Simulation summary

In-Ga-Zn oxide (amorphous, 3:1:1 metal atomic ratio), O atom (bonded to 3 In; 3.82 Å from the defect) at interstitial H (charge +1; as a hydroxyl; nearest metals Zn at 2.4 Å, In at 2.6 Å, In at 2.7 Å, In at 2.8 Å and In at 3.4 Å) / LAK on r²SCAN geometries (remark: such values missed their lab check; a learned potential made the glass) / ¹⁷O NMR quadrupolar coupling parameter C_Q 5.11 MHz
iPrOH adsorbed on hydroxylated monoclinic HfO2(-111), with 2.3 terminal OH, 2.3 bridging OH and 2.3 H2O per nm², coverage 0.76 × 10¹⁴ cm⁻², molecular state / r²SCAN+rVV10 / Q_Bader(adsorbate), net 0.03 e / vacuum energy level shift on adsorption -0.50 eV
inward diffusion of C at the Mo(100) surface, 1.3 C atoms/nm², from its most stable site on the surface to that up to 2.15 Å deep / RPBE + harmonic transition-state theory on rescaled rev-vdW-DF2 geometries and vibrations (remark: the same calculation in rev-vdW-DF2 missed its lab check) / log₁₀ rate constant (s⁻¹) at 200 °C -28.3 / log₁₀ rate constant (s⁻¹) at 300 °C -21.0 / log₁₀ rate constant (s⁻¹) at 400 °C -16.0
Si-H bond scission in Si(SiH3)(OH)2-H by HF2⁻ and NH4⁺ in aqueous solution (model of silicon), 3 additional explicit water molecules, 1 M preassociated etchant, associative pathway / B3LYP-D4/C-PCM (remark: this method missed its lab check) / Gibbs free energy increase at 25 °C between the two points that define the ωB97M-V barrier 70.3 kJ mol⁻¹
a-GaZnO (Ga:Zn = 2:1), O atom (bonded to 3 Ga; 3.32 Å from the defect) at interstitial H (charge -1; as H on metal; nearest metals Ga at 1.5 Å, Ga at 3.3 Å, Zn at 3.3 Å, Ga at 3.3 Å and Ga at 3.4 Å) / HSE06 on r²SCAN geometries (remark: such values missed their lab check; a learned potential made the glass; usually not the lowest form at this charge; includes a lasting rearrangement of the glass) / ¹⁷O NMR quadrupolar coupling parameter C_Q 5.22 MHz
bulk BAs (F-43m) in which 1.56% of the boron sites are occupied by zinc (impurity density 5.7×10²⁰ cm⁻³), periodic dopants in the neutral charge state, lattice vectors of the r2SCAN-relaxed undoped host, spin-orbit effects omitted / HSE06 on r²SCAN geometries (remark: not checked against measurements) / E_v(doped) − E_v(undoped) for the lowest sublevel of the split edge -0.596 eV / weight of the lowest split VBM level in the spectral function 16 % / shift caused by doping in the second lowest of the levels split from the top of the valence band 0.197 eV / spectral weight in the next-to-lowest level arising from valence band edge splitting 83 %
silicon substituted on the hafnium site at the 180° domain wall on (010) in ferroelectric Pca2_1 HfO2, tetragonal pattern kept, polar layers in register, -2% biaxial strain transverse to the polar axis, charge 0, defect at (0, 0, 0) (non-polar parent cell), 1 defect per 52 Å² of wall, path with O staying inside its cation tetrahedron / r²SCAN on r²SCAN+rVV10 geometries (remark: not checked against measurements) / domain-wall motion barrier without the defect, for the same wall area 0.190 eV
second transition state in the aqueous cleavage of the Ga-O bond of Ga(OH)2(H2O)-OGa(OH)2(H2O) (a cluster model of Ga2O3) by HO2⁻ (keeping its O-O bond), 3 further explicit waters, etchant at 1 mol/L, a path on which the metal first binds the new group; at this point: Ga-O breaks / B3LYP-D4/C-PCM / Ga–O_LG distance (LG: leaving group) 2.701 angstrom / imag. freq. (abs. value) 81 1/cm
amorphous In-Zn oxide (In:Zn = 1:1), O atom (bonded to 2 In and 2 Zn at 1.92 to 2.24 Å), defect-free, quenched sample 5 / r²SCAN with semicore states (remark: such values missed their lab check; a learned potential made the glass) / ¹⁷O NMR quadrupolar coupling parameter C_Q -1.17 MHz
amorphous InGaZnO4 with 6.9 OH/nm², those unreacted O-H bonds that were held in place (4 per cell) around the step O-GaMe2* + H2O → O-GaMe(OH)* + CH4 (earlier: GaMe3 binds at O-H and loses Me as CH4), 1.2 nm² per periodic cell / finite-field PBEsol (remark: not checked against measurements; one small patch, and a learned potential made the glass; noisy force constants; each bond is taken as a local mode) / total infrared stretching intensity before the reaction step, polarised perpendicular to the surface 39 km/mol
the reaction Al(CH3CH(CH2)CH3)3(g) + Ru(EtCp)2(g) → RuAl(s) + 7/4 EtCpH(g) + 3 CH3C(CH2)CH3(g) + 7/8 C2H4(g), EtCpH: 1-ethylcyclopentadiene / optB88-vdW//rev-vdW-DF2 (remark: this method missed its lab check, putting depositions too far uphill) / electronic energy change of the reaction, ΔE 1.24 eV / thermodynamic driving force as ΔG of reaction at 200 °C, each gas at 1 bar -1.99 eV / thermodynamic driving force as ΔG of reaction at 300 °C, each gas at 1 bar -2.60 eV / thermodynamic driving force as ΔG of reaction at 400 °C, each gas at 1 bar -3.22 eV
corundum (Al2O3), zinc–carbon complex (Zn(Al)–C(Al)), charge +1, spin 1/2, about C1 symmetry, nucleus: C with 3 O at 1.28 to 1.30 Å, part of the defect, 2.83 Å from the atom with the most spin / r²SCAN on HSE06 geometries (remark: in a test radical the isotropic part was over 25% off the all-electron value) / A_iso(¹³C) -0.13 MHz / dipolar part of the ¹³C hyperfine interaction, (A∥ − A_iso)/2 0.65 MHz
zinc-blende AsGa (F-43m, No. 216), iridium substitutional on gallium, charge +1, spin 1/2, about C3v symmetry, nucleus: Ga with 4 As at 2.45 to 2.46 Å, 8.07 Å from the atom with the most spin, mean of 3 alike / DD-PBE0 on HSE06 geometries (remark: sensitive to the k-mesh) / Voronoi atomic spin population ρ 0.005 electrons
zinc-blende TeZn, nitrogen substitutional on tellurium, defect charge -1, concentration 1e20 cm⁻³, carrier-phonon scattering not included / PBEsol (partly with r²SCAN force constants) + T-matrix and Boltzmann transport (remark: the same calculation in r2SCAN missed its lab check on dopants that give free carriers; the defect's scattering is probably a little low) / κ_L (300 K, defect IFC perturbation only) 15.7 W m-1 K-1
SiO2(101) (α-cristobalite, 4.9 single silanols/nm²), reaction O-SiCl3* + N2H4 → O-SiCl2(NHNH2)* + HCl (co-reactant's ligand exchange; following O-H* + SiCl4 → O-SiCl3* + HCl; the grafted Si is bonded to one O of the surface), A_cell = 1.63 nm² / HSE06-D3(BJ)//r²SCAN+rVV10 (remark: r2SCAN+rVV10 missed its lab check on barriers; a lower path may exist) / energy barrier relative to the adsorbed reactants 0.78 eV / E(TS) − E(separated reactants) -0.21 eV / E_a,rev (from adsorbed products) 0.20 eV / effective barrier with desorption included (largest climb from any state to a later one along the reaction path) 1.04 eV
one gallium atom on an unsupported hexagonal BN monolayer with a 21.8° tilt boundary of five- and seven-membered rings, with N-N bonds, saddle-point geometry for through-sheet diffusion / r²SCAN+rVV10 / energy required to deform the sheet 8.76 eV